r²SCAN+rVV10 run on mercury(II) sulfate [Pmn2_1, #31] finished: ρ = 6.53 g/cm3, E_compound − E_competing phases = -80 meV atom⁻¹, cohesive energy Ec = 3.73 eV/atom; vs lab value: density 6.47 g/cm³ (rhombic, 293 K)